Crystal; Symmetry; System; Theory; Remark; Result
amorphous In-Ga-Zn-O (In:Ga:Zn = 3:2:1); -; "O atom (neighbours Ga at 1.85 Å (which has 3 O), In at 2.04 Å (6 O), In at 2.28 Å (6 O); 3.04 Å from the defect) at an O vacancy holding one H (charge 0; as H on metal; the missing O was bonded to 2 In, 1 Ga and 1 Zn; nearest metals Zn at 1.9 Å, Ga at 2.0 Å, In at 2.5 Å, In at 3.0 Å and In at 3.6 Å)"; r²SCAN; "not checked against measurements; a learned potential made the glass; it may ionize in a larger cell; this form is never the stable one in HSE06"; "Fermi contact coupling A_iso of ¹⁷O -68.7 MHz; ¹⁷O hyperfine coupling Axx (smallest-magnitude principal value) -60.9 MHz; ¹⁷O hyperfine coupling Ayy (intermediate-magnitude principal value) -61.9 MHz; largest-magnitude ¹⁷O A-tensor principal component -83.4 MHz"
Cu growth on Cu(111) by thermal ALD from Cu(P(CH3)3)(acetylacetonate) and then SiH(CH3)3; -; doses: 10 Pa for 2 s then 100 Pa for 10 s, with 5 s purges, acac: acetylacetonate; a mean-field microkinetic model on rev-vdW-DF2 (worse than guessing on published processes); "this model missed its lab check; the model has no sink for the precursor's carbon, so any that stays limits growth; no growth of Cu, with solid SiO2 favoured; that may be false, as this functional puts deposition too far uphill; a gap in growth may be false, as a full layer can jam in the model"; "net Cu loading per cycle at T = 300 °C 0.013 atoms/nm²; net Cu loading per cycle at T = 400 °C 0.00 atoms/nm²"
shorted MIM structure with ruthenium-terminated RuAl(001) plates and a (001)-oriented P4mm PbTiO3 insulator; -; film of 16 cation layers, bottom termination TiO2, top termination PbO, CsCl-structure RuAl electrodes matched to the film lattice, ideal abrupt interfaces, single-domain; RPBE on r2SCAN+rVV10 geometries; "not checked against measurements; the electrode is strained by up to 8.0%; an energy is sensitive to spin"; up-polarity energy with respect to down polarity -0.59 J/m2
freestanding monolayer h-BN; -; one impact of a neutral 25 eV Ar atom, incident along the normal, on a line that passes 0.08 Å from N at the top and 1.38 Å from B at the top, slab at 0 K, at the moment of the greatest force on the projectile; r2SCAN+rVV10 on r2SCAN geometries; "not checked against measurements; one trajectory, not a mean"; potential energy with respect to the substrate at rest and the projectile at infinite separation 9.97 eV
TiB2; P6/mmm; N_{i}, other low-energy N position, 2 B + 3 Ti coordination, distance to nearest ideal B site 1.61 Å; r²SCAN; -; "nearest N–B separation 1.54 Å; nearest N–Ti separation 1.92 Å"
amorphous In-Ga-Zn oxide (In:Ga:Zn = 3:1:2); -; "O atom (bonded to 2 In and 1 Zn; to 3 In and 1 Zn without the defect; 2.73 Å from the defect) at an O vacancy with one H 4.4 Å away (charge -1; as H on metal; the missing O was bonded to 3 In; the metals nearest to the vacant site are In at 1.5 Å, In at 2.2 Å, Ga at 2.5 Å, In at 2.7 Å and In at 3.5 Å)"; r²SCAN; "such values missed their lab check; a learned potential made the glass; it may ionize in a larger cell; metals trap two of the electrons, and in HSE06 such forms are almost never as stable as charge +1; includes a lasting rearrangement of the glass"; "¹⁷O NMR quadrupolar coupling parameter C_Q 1.49 MHz; quadrupolar asymmetry parameter ηQ 0.47"
[Ta(C6H12NO3)(OH)2] in water; -; "distorted octahedral, singlet, ligand bound by 3 alcohol O and 1 amine N; ligand, in any protonation state: triethanolamine"; ωB97M-V/SMD//B3LYP-D4 with no outer waters; -; "lowest Wiberg bond order from Ta to the ligand's alcohol O 0.74; highest Wiberg bond order from Ta to the ligand's alcohol O 0.85; Ta–N(amine) Wiberg bond index 0.32; smallest Ta–O(hydroxide) Wiberg bond index (WBI) 0.79; maximum tantalum–hydroxide bond order (Wiberg) 0.90"
alpha-Al2O3; R-3c; interstitial Ni, charge +1, spin 1/2, about Ci symmetry, nucleus: Al with 6 O at 1.84 to 2.01 Å and 1 Ni at 2.18 Å, 2.18 Å from the atom with the most spin, mean of 2 alike; r2SCAN on HSE06 geometries; the isotropic part lacks core polarization; "²⁷Al isotropic hyperfine coupling constant -17.7 MHz; ²⁷Al dipolar hyperfine coupling b (A∥ = a_iso + 2b) 0.81 MHz"
ordered Hf0.5Zr0.5O2; Cmmm; Pt_{Hf}; G₀W₀@r2SCAN + r2SCAN relaxation energies; "spin-orbit coupling matters here, and is left out; less sure for a partly filled d or f shell; the host's gap may be too narrow; not converged with the cell's size; not checked against measurements"; "transition level ε(0/1+) measured from the VBM 0.88 eV; transition level ε(4-/2-) measured from the VBM 3.97 eV"
Al8SbAs7; F-43m; interstitial Ar, an ordered alloy; HSE06; "a lower state may be missing; this method missed its lab check"; single stable charge state of the dopant 0.00 e
reaction IrCl3* + Si* → IrCl2* + SiCl* on Si-terminated IrSi(011) (axes b < a < c) precovered with 7.6 Si per nm²; -; slab area 1.57 × 10⁻¹⁴ cm² per cell; harmonic transition-state theory on optB88-vdW//rev-vdW-DF2; "the same calculation in rev-vdW-DF2 missed its lab check on clean surfaces' barriers; an adsorbed state may be short-lived; it may split as it lands; the surface itself rearranges; may be too fast, as any rise to the separated fragments isn't counted"; "base-10 logarithm of the per-site forward rate constant in s⁻¹ at 200 °C and unit coverages 3.2; base-10 logarithm of the per-site forward rate constant in s⁻¹ at 300 °C and unit coverages 4.9; base-10 logarithm of the per-site forward rate constant in s⁻¹ at 400 °C and unit coverages 6.1"
interstitial H near the HfO2/Si(001) interface; -; 0.8 Å into the amorphous HfO2 from interface 2, the lower (001) face of Si against HfO2, bonded to 1 O at charge +1, bonded to 2 Hf at charge -1; HSE06; "one site in one model; its rebonding leaves an atom further out short of a bond; its depth differs with its charge; this method missed its lab check"; effective correlation energy U for defect charge q = 0 -2.47 eV
reaction Rh(hfac)(CO)2* → Rh(CO)2* + hfac* on Rh(111) precovered with 7.6 O per nm²; -; 1.57 nm² cell, hfac: hexafluoroacetylacetonate; r2SCAN+rVV10//rev-vdW-DF2; "the same calculation in rev-vdW-DF2 missed its lab check on clean surfaces' barriers; the layer has a lower arrangement that the search missed; the barrier may be too high, as the path starts above the reactants' lowest state; the layer rearranges into a higher form than its reference, and a lower one may exist; the search may have missed a lower arrangement of the layer; the slab's lower magnetic state isn't used"; "Ea,app (from the gas-phase reactant) 0.04 eV; coverage-induced shift of the transition-state energy from its clean-surface value, both relative to the gas phase 3.41 eV"
diamond cubic Si; Fd-3m; Ag on Si's site next to interstitial H, charge 0, spin 1, about C3v symmetry, nucleus: Si with 4 Si at 2.34 to 2.36 Å, 3.71 Å from the atom with the most spin, mean of 9 alike; PBEsol on HSE06 geometries; "not fully relaxed; the isotropic part lacks core polarization"; "isotropic ²⁹Si hyperfine parameter A_iso -8.29 MHz; silicon-29 dipolar hyperfine coupling constant (A∥ − A_iso)/2 -1.83 MHz"
otherwise clean AlAs(110); -; "reaction CH3* → CH2* + H* (decomposition of an adsorbed fragment; the group's H moves to a surface Al atom that is two bonds from its site, and its C atom bonds to a surface As atom that is bonded to its site) at two bonded surface atoms (Al-CH3 and As-H), 1.36 nm² cell"; RPBE//r2SCAN+rVV10; not checked against measurements; ΔEr 1.34 eV
oxygen interstitial (O_i) in amorphous In-Zn oxide with In:Zn = 5:1; -; mean over 4 sites with 4 In around the defect's anion; HSE06; "a learned potential made the glass; not checked against measurements; it may sooner change its charge at most sites; a lower hop is often missed"; lowest single-hop barrier (charge -2, the spare oxide ion moves on) 0.98 eV